## skutterudite EuFe4P12
r2SCAN meta-GGA results
compression modulus: 157 GPa

## AlMn5 in #12
r2SCAN meta-GGA results
compression modulus: 74 GPa

## SrLaCu3 in Cmcm
r2SCAN meta-GGA results
compression modulus: 30 GPa

## BBa3O12P3 in #73
r2SCAN meta-GGA results
compression modulus: 66 GPa

## NiTe2Y3Zr3 in #189
r2SCAN meta-GGA results
compression modulus: 80 GPa

## chalcopyrite-ordered In0.5Ga0.5As
r²SCAN+rVV10 results
compression modulus: 67 GPa

## AgMgSn2Sr in #119
r2SCAN meta-GGA results
compression modulus: 49 GPa

## CFe2Pr2Si2 in #12
r2SCAN meta-GGA results
compression modulus: 88 GPa